quartz (silicon dioxide) [P3_221], Zr at the Si position adjacent to Al at the Si position (Zr_Si–Al_Si), M_tot = 1 μ_B at q = 0, M_tot = 0 μ_B at q = -1 / DD-r²SCAN (remark: the pair isn't bound at some charges) / mass-weighted displacement ΔQ between the charge states (0/-1): 3.34 amu^½ Å / largest displacement of an atom between the charge states (0/-1): 0.36 Å
monoclinic zirconium oxide [P2_1/c], Se at the O position (Se_O), O site with 3 Zr ligands, mean bond length 2.09 Å, net spin moment 1 μB when the charge is +1 and 0 μB when it is 0 / DD-r²SCAN (remark: it has rearranged away from the named sites; one charge is never the lowest (negative U)) / mass-weighted displacement ΔQ between the charge states (+1/0): 3.07 amu^½ Å / largest displacement of an atom between the charge states (+1/0): 0.27 Å
gallium(III) nitride (GaN), vacancy on the Ga sublattice adjacent to Si at the Ga position (V_Ga–Si_Ga), M_tot = 1 μ_B at q = +1, M_tot = 2 μ_B at q = 0 / r²SCAN (remark: the spin is unsure; may be a broken-symmetry spin state) / mass-weighted displacement ΔQ between the charge states (+1/0): 1.36 amu^½ Å / largest displacement of an atom between the charge states (+1/0): 0.11 Å
4H-silicon carbide [P6_3mc], vacancy on the C sublattice adjacent to Ge at the Si position (V_C–Ge_Si), Si on h and C on k, m = 0 μB at charge 0, m = 1 μB at charge -1, q = -1 in a metastable configuration / HISS / mass-weighted displacement ΔQ between the charge states (0/-1): 1.99 amu^½ Å / largest displacement of an atom between the charge states (0/-1): 0.14 Å